DFT results

[DD-PBE0 on HSE06 geometries] zinc blende InP (F-43m), hydrogen-vacancy pair (H_i–V_P), charge +1, spin 1/2, about Cs symmetry, nucleus: P with 4 In at 2.54 to 2.56 Å, 2.56 Å from the atom with the most spin, mean of 2 alike (remark: this charge is never the stable one; the isotropic part lacks core polarization): isotropic ³¹P hyperfine coupling constant = 118 MHz, ³¹P anisotropic hyperfine coupling constant b (A∥ = a + 2b) = 22.7 MHz
[DD-PBE0 on HSE06 geometries] 3C-GaP, substitutional platinum impurity at the gallium site (Pt_Ga), charge -2, spin 1/2, about Cs symmetry, nucleus: P with 1 Pt at 2.32 Å and 3 Ga at 2.33 to 2.34 Å, 2.32 Å from the atom with the most spin (remark: the isotropic part lacks core polarization): isotropic ³¹P hyperfine coupling constant = 396 MHz, ³¹P anisotropic hyperfine coupling constant b (A∥ = a + 2b) = 54.9 MHz